First-principles data

Compound & Case & Theory & Remark & Result \\
\hline
rearranged form of bare monoclinic HfO2(001), then modified (O replaced by 2 F: 11.4 per nm²) & recoil ejection of HfF from the surface, kick along the outward normal to the group HfF as a whole with ligands that it shared with its neighbours, which has 3 Hf-O, 3 Hf-F and 1 F-Hf bonds to the surface and whose Hf lies 1.41 Å below the highest atom, 1.06 nm² cell at 0 K, one trajectory after a recoil of 22.13 eV, the departing fragment being the kicked atoms with any ligands that hung on them, less any that have broken away & r2SCAN molecular dynamics & may be off, as the trajectory didn't conserve energy well & Δz of the departing fragment at 12.87 fs 0.58 Å; Δz of the departing fragment at 23.47 fs 1.02 Å; Δz of the departing fragment at 37.64 fs 1.54 Å; Δz of the departing fragment at 53.61 fs 2.05 Å; Δz of the departing fragment at 71.78 fs 2.53 Å; Δz of the departing fragment at 92.08 fs 3.00 Å \\
α-quartz SiO$_2$(0001), geminal silanol density 9.7 nm⁻², OH-to-Cl conversion 0.7 nm⁻² & recoil ejection of SiCl(OH) from the surface, kick along the outward normal to the group SiCl(OH) as a whole, which has 2 Si-O bonds to the surface and whose Si lies 1.60 Å below the highest atom, 1.44 nm² cell at 0 K, one trajectory after a recoil of 21.83 eV, the departing fragment being the kicked atoms with any ligands that hung on them, less any that have broken away & r2SCAN molecular dynamics & - & Δz of the departing fragment at 7.49 fs 0.53 Å; Δz of the departing fragment at 15.15 fs 1.02 Å; Δz of the departing fragment at 24.83 fs 1.54 Å; Δz of the departing fragment at 35.63 fs 2.01 Å; Δz of the departing fragment at 50.92 fs 2.51 Å; Δz of the departing fragment at 68.92 fs 3.01 Å \\